Simulation summary

| Compound | Case | Functional | Remark | ΔEFS vs. neutral site + NH3(g) [eV] |
|---|---|---|---|---|
| regular Ga-O bond near the a-Al2O3/a-In3GaZn2O8 interface | 0.4 Å into the amorphous Al2O3 from interface 1, total charge 0, reaction: Ga-O + NH3 → Ga-NH2 + H-O | HISS | one path at one site in one model; the products have a lower arrangement; not checked against measurements | 1.83 |